DFT results

compound & space group & case & theory & result & measured \\
\hline
LaLuInF7 & Amm2 & - & DFT-PBEsol & lowest optical phonon at the zone centre (negative if imaginary) -62.41 cm⁻¹; mean electronic relative permittivity 2.666; long-wavelength refractive index (mean over directions) 1.633 & - \\
scandium oxide & #148 & - & DFT-PBEsol & lowest optical phonon at the zone centre (negative if imaginary) 191.8 cm⁻¹; mean electronic relative permittivity 4.566; long-wavelength refractive index (mean over directions) 2.137; birefringence (extraordinary less ordinary index) -0.141 & Sc2O3 (Ia-3): electronic permittivity = 4 (from n squared), refractive index = 1.99 \\
PdMgSrGe2 & #119 & +4.5% shear deformation between [100] and [001] & PET-OMat-S (machine-learned potential) & lowest optical phonon at the zone centre (negative if imaginary) 85.02 cm⁻¹ & - \\
Sc4CS3 & I4/mmm & - & hybrid DFT (HSE06) & lowest optical phonon at the zone centre (negative if imaginary) 120.5 cm⁻¹ & - \\